Calculated properties

compound  space group  case  functional  result
CuGaBr4  C2/m  uniaxial [010] strain of -1%  PBE+D3(BJ)  total energy per atom referenced to zero strain 0.611 meV/atom
GeBiSbTe4  -  two-dimensional crystal, ΔL/L_0 = +2% along the in-plane direction orthogonal to a shortest lattice vector, other dimensions clamped  PBE  total energy per atom referenced to zero strain 2.144 meV/atom; in-plane uniaxial stress (+ tensile, − compressive) 1.593 N/m
Cd8S4Se3Te  Pm  uniaxial [001] strain of +1%  MACE-MPA-0+D3(BJ) (machine-learned potential)  total energy per atom referenced to zero strain 0.411 meV/atom; applied uniaxial stress (σ > 0 for tension) 0.476 GPa
K2WO4  C2/m  +1.6% biaxial strain in the (001) plane  PET-OMAD-S (machine-learned potential)  total energy per atom referenced to zero strain 1.627 meV/atom; mean in-plane stress (negative in compression) 0.857 GPa
InGaO3  Cm  uniaxial [010] strain of +3%, laterally clamped  PET-OMAD-S (machine-learned potential)  total energy per atom referenced to zero strain 7.983 meV/atom; applied uniaxial stress (σ > 0 for tension) 6.852 GPa
aktashite (Cu6Hg3As4S12)  -  uniaxial [0001] strain of +3%, laterally clamped  PBEsol  total energy per atom referenced to zero strain 5.724 meV/atom; applied uniaxial stress (σ > 0 for tension) 3.028 GPa
double perovskite Sr2CuTeO6  -  +2.4% biaxial strain in (001), no Poisson relaxation  MACE-MPA-0 (machine-learned potential)  total energy per atom referenced to zero strain 10.98 meV/atom; mean in-plane stress (negative in compression) 5.263 GPa
LiAgS2  Pnnm  +1.5% uniaxial strain along [001]  PBEsol  total energy per atom referenced to zero strain 0.793 meV/atom; applied uniaxial stress (σ > 0 for tension) 0.981 GPa
wurtzite SiC  -  +1.5% biaxial strain in (10-10), no Poisson relaxation  CHGNet 0.3.0 (machine-learned potential)  total energy per atom referenced to zero strain 6.410 meV/atom; mean in-plane stress (negative in compression) 5.963 GPa
InCu7O4  C2/m  +1% uniaxial strain along [001]  MACE-MPA-0+D3(BJ) (machine-learned potential)  total energy per atom referenced to zero strain 0.071 meV/atom; applied uniaxial stress (σ > 0 for tension) 0.160 GPa
GaAl2As3  Imm2  uniaxial [100] strain of -2.4%  MACE-MPA-0 (machine-learned potential)  total energy per atom referenced to zero strain 4.175 meV/atom; applied uniaxial stress (σ > 0 for tension) -2.365 GPa
RuCu2Al6  I4/mmm  -1.5% isotropic strain within the (001) plane  PET-OMAD-S (machine-learned potential)  total energy per atom referenced to zero strain 3.107 meV/atom; mean in-plane stress (negative in compression) -2.007 GPa
wurtzite ZnSe  -  +2.4% biaxial strain in (10-10), no Poisson relaxation  Stillinger-Weber (force field)  total energy per atom referenced to zero strain 12.02 meV/atom; mean in-plane stress (negative in compression) 3.543 GPa
ScInGa2O6  P-3m1  +2% isotropic strain within the (0001) plane  PBEsol  total energy per atom referenced to zero strain 7.391 meV/atom; mean in-plane stress (negative in compression) 5.230 GPa
cubic NaTaO3  Pm-3m  +2% biaxial strain in the (001) plane  LDA  total energy per atom referenced to zero strain 15.22 meV/atom; mean in-plane stress (negative in compression) 9.951 GPa
L11 PtCu  R-3m  +2% biaxial strain in the (0001) plane  EAM (force field)  total energy per atom referenced to zero strain 10.06 meV/atom; mean in-plane stress (negative in compression) 6.135 GPa